{"formula": "gas-phase ion-pair formation e⁻ + RhCp(CNMe) → RhCp⁺ + CNMe⁻ (as loosely held pieces) + e⁻", "case": "CNMe: methyl isocyanide", "xc": "r2SCAN-D4//ωB97X-D3(BJ)", "remark": "not checked against measurements; a ground state's spin is unsure", "minimum energy thermochemically required for the reaction at 0 K [eV]": 8.85}
{"formula": "electron-attachment-induced dissociation of gaseous AlCl into Al⁻ and a neutral chlorine atom", "xc": "PBE0-D3(BJ)//ωB97X-D3(BJ)", "remark": "not checked against measurements", "minimum energy thermochemically required for the reaction at 0 K [eV]": 4.60}
{"formula": "gas-phase dissociative electron attachment e⁻ + AlCp → Al + Cp⁻", "xc": "ωB97M-V//ωB97X-D3(BJ)", "remark": "not checked against measurements", "minimum energy thermochemically required for the reaction at 0 K [eV]": 2.32}
{"formula": "the gas-phase ion-pair formation e⁻ + Ir(acac)(cod) → Ir(acac)⁻ + cod⁺ + e⁻", "case": "acac: acetylacetonato, cod: 1,5-cyclooctadiene", "xc": "r2SCAN-D4//ωB97X-D3(BJ)", "remark": "not checked against measurements; a ground state's spin is unsure", "minimum energy thermochemically required for the reaction at 0 K [eV]": 12.77}
{"formula": "gas-phase dissociative electron attachment e⁻ + Ga(O)Me → GaO + CH3⁻", "xc": "CCSD(T)//ωB97X-D3(BJ)", "remark": "not checked against measurements", "minimum energy thermochemically required for the reaction at 0 K [eV]": 2.92}
{"formula": "gas-phase dissociative electron attachment e⁻ + BH2(OiPr) → BH2⁻ + OiPr", "xc": "B2GP-PLYP-D3(BJ)//ωB97X-D3(BJ)", "remark": "not checked against measurements; a ground state's spin is unsure", "minimum energy thermochemically required for the reaction at 0 K [eV]": 5.89}
{"formula": "gas-phase electron-impact dissociative ionization ZrO(OH)2 + e⁻ → O⁺ + Zr(OH)2 + 2e⁻", "xc": "PBE0-D3(BJ)//ωB97X-D3(BJ)", "remark": "not checked against measurements; a ground state's spin is unsure", "minimum energy thermochemically required for the reaction at 0 K [eV]": 21.14}
{"formula": "gas-phase dissociative ionization e⁻ + Sn(CH2tBu)Cl3 → Sn(CH2tBu)Cl2⁺ + Cl + 2 e⁻", "xc": "r2SCAN-D4//ωB97X-D3(BJ)", "remark": "not checked against measurements", "minimum energy thermochemically required for the reaction at 0 K [eV]": 11.06}